crystal  space group  case  method  remark  result
Nb3MnSe6  P6322  Ti_{Nb} defect (site 2 of 2), 1 in every 12 substituted  DFT-PBEsol  doubtful: the average over energy may be far from the value at the Fermi level itself, and can even change the other way  degree of spin polarisation around E_F 45.06 %
B11 TiAu  P4/nmm  Co substituting for Ti, 1 in 16  HSE12  -  degree of spin polarisation around E_F 0.57 %; net spin magnetisation per cell 2.978 Bohr magnetons; largest on-site spin moment 2.186 Bohr magnetons
palladium monotelluride (PdTe)  -  slab model of the (11-20) surface, thickness ≈ 10 Å, Fe substituted for the outermost Pd  TM  doubtful  degree of spin polarisation around E_F -10.36 %
FePd2Zn  -  (110) film, about 8 Å thick, with Ag for the outermost Zn  DFT-PBEsol  doubtful  degree of spin polarisation around E_F -45.29 %
SrCuTeO6  P312  neutral Sr interstitial, 27-atom cell  DFT-r2SCAN  doubtful  degree of spin polarisation around E_F 95.76 %; net spin magnetisation per cell 5 Bohr magnetons
Zr3Co2Zn  P4/mmm  neutral Zn vacancy, 24-atom cell  DFT-r2SCAN  -  degree of spin polarisation around E_F 40.05 %; largest on-site spin moment 1.579 Bohr magnetons
Mo2V2S3Se5  Pm  Nb_{Mo} defect (next to 4 S and 2 Se), 1 in every 4 substituted  DFT-r2SCAN  -  degree of spin polarisation around E_F -20.25 %; largest on-site spin moment 0.910 Bohr magnetons
Hf2ZrV2Se10  C2/m  2D slab, 2-layer  r²SCAN+D3(BJ)  doubtful  degree of spin polarisation around E_F 60.04 %
Co2FeSi  Fm-3m  Pd_{Si} defect, 1 in every 8 substituted  DFT-PBEsol  doubtful  degree of spin polarisation around E_F -57.87 %
Ba3Hf2VO9  P-3m1  Hf_{i}^{0} defect, supercell size: 30 atoms  SOGGA  -  degree of spin polarisation around E_F 63.69 %; net spin magnetisation per cell 3.978 Bohr magnetons; largest on-site spin moment 1.809 Bohr magnetons
MnFePt2Ni12  P4/mmm  H_{i}^{0} defect, supercell size: 32 atoms  DFT-r2SCAN  doubtful: the average over energy may be far from the value at the Fermi level itself, and can even change the other way  degree of spin polarisation around E_F -64.51 %
Pd4Ni(101) surface  I4/mmm  d_slab = 8.1 Å  DFT-r2SCAN  -  degree of spin polarisation around E_F -61.58 %
LaIrO4  P21/c  Ru_{Ir} defect, 1 in every 4 substituted  DFT-r2SCAN  doubtful: the average over energy may be far from the value at the Fermi level itself, and can even change the other way  degree of spin polarisation around E_F -16.29 %
Rh3NiGa2  P4/mmm  (110) surface, 8.4 Å film  DFT-PBEsol  doubtful  degree of spin polarisation around E_F -17.62 %
Co2Pt(001) surface  I41/amd  d_slab = 11.0 Å  DFT-PBEsol  doubtful  degree of spin polarisation around E_F -74.22 %
HfTa2Mn3  P4/mmm  (110) surface, 8.6 Å film  DFT-HSE06  -  degree of spin polarisation around E_F -52.40 %; largest on-site spin moment 3.672 Bohr magnetons
Ti5RhCo4  P4/mmm  -  DFT-PBEsol  -  degree of spin polarisation around E_F 6.59 %; isotropic shear modulus μ (Hill approximation) 52.74 GPa; isotropic Young's modulus in the Voigt–Reuss–Hill (VRH) scheme 144.5 GPa; elastic stiffness c11 247.5 GPa; elastic stiffness c12 132.9 GPa; elastic stiffness c13 166.4 GPa
Fe2CoPtNi2(110) surface  P4mm  d_slab = 5.5 Å  DFT-HSE06  doubtful  degree of spin polarisation around E_F -14.02 %
MgMoF6  P-31c  vanadium on the Mo site, 1 in every 6 substituted  DFT-PBEsol  doubtful: two programs disagree under PBEsol  degree of spin polarisation around E_F 99.98 %; net spin magnetisation per cell 11 Bohr magnetons
Zr2MnRh  P4/mmm  (110) surface, 6.8 Å film  DFT-HSE06  -  degree of spin polarisation around E_F -35.17 %; largest on-site spin moment 3.762 Bohr magnetons
Co2AgAl(11-20) surface  P-6m2  d_slab = 4.0 Å  HISS  doubtful  degree of spin polarisation around E_F 38.79 %
Hf2TiCrN4  I-4m2  -  DFT-r2SCAN  -  degree of spin polarisation around E_F 23.88 %; largest on-site spin moment 2.807 Bohr magnetons
Cu2ZnSnO4  Pmm2  In_{Cu} defect (site 1 of 2), 1 in every 8 substituted  TASK  -  degree of spin polarisation around E_F -22.00 %; net spin magnetisation per cell 2.292 Bohr magnetons; largest on-site spin moment 0.567 Bohr magnetons
SrLaZn2Si2  -  slab model of the (11-20) surface, thickness: approx. 8 Å, indexing: ordered cell, substitution: Ce for outermost La  DFT-r2SCAN  -  degree of spin polarisation around E_F 29.75 %; largest on-site spin moment 1.127 Bohr magnetons